| formula | space group | case | observed | method | remark | result |
|---|---|---|---|---|---|---|
| La3SiO2N3 | Fmm2 | (111) surface | - | DFT (r2SCAN) | - | surface energy γ 1.26 J m-2 |
| zirconium tin nitride (Zr₃SnN₂) | P6₃/mmc | - | - | DFT (r2SCAN) | - | D_calc 7.54 g/cm³; signed distance to the hull of all other phases (positive above) 41 meV atom⁻¹; energy of cohesion 6.43 eV per atom; total density of states (TDOS) at EF 0.29 per eV per atom |
| yttrium rhodium boride (Y₂Rh₉B₆) | P6/mmm | (0001) slab | - | RPA, on RPBE's structures | - | ΔE_ads of CO at the RPA level -1.67 eV |
| CuGaTeSe | I2₁2₁2₁ | Pt atom occupying a Ga lattice site (PtGa) | - | r²SCAN+rVV10, against HSE06's band edges | - | depth of the deepest CTL from the closest band edge 0.52 eV |
| Sr(N₃)₂ | Fddd | - | formation enthalpy = 6.8 kJ/mol | DFT (r2SCAN) | - | E_f -0.23 eV per atom |
| scandium indium telluride (Sc₃In₂Te₆) | C2/m | - | - | r²SCAN+rVV10 | - | net magnetization 0.00 μ_B/atom |
| Ga2SbP | I-42d | face: (0 0 1), rich: Sb | - | r²SCAN+rVV10 | - | γ_(001) (most stable termination, Sb-rich limit) 1.03 J m-2 |
| strontium indium arsenide (SrInAs) | Pnma | H interstitial (Hᵢ) | - | DFT (r2SCAN) | in a cell of 12 atoms | binding energy Eb of one inserted H atom -0.43 eV; partial atomic volume of a single added H atom 1.1 Å³ |